Simulation summary

Task: estimate the r²SCAN+U result for Na5Mo2F13 (C2/m).
Answer: distance to the convex hull 0.0 meV atom⁻¹ and crystallographic density D_x 3.59 g/cm^3